O vacancy near the amorphous Al2O3/amorphous SiO2 interface, 1.2 Å deep in a-Al2O3, measured from interface 1 by TASK (remark: one site in one model; a metastable level in HSE06; the same calculation in HSE06 missed its lab check) → transition level above valence band of amorphous Al2O3 (+1/0) 2.91 eV